First-principles data

* Zn₂Si₂PAs₃ in C2, #5: DFT-r2SCAN minimum first-shell coordination distance d_min of P 2.272 Å, maximum first-shell P–neighbour separation r_max 2.368 Å
* Ga4P2AsSb in P3m1, +2% uniaxial strain along [1-100]: DFT-r2SCAN (remark: doubtful: the k-mesh, or the interpolation on it, may be too coarse) minimum first-shell coordination distance d_min of P 2.358 Å
* PS in C2/c, #15: HSE06+D3 minimum first-shell coordination distance d_min of P 2.094 Å, maximum first-shell P–neighbour separation r_max 2.340 Å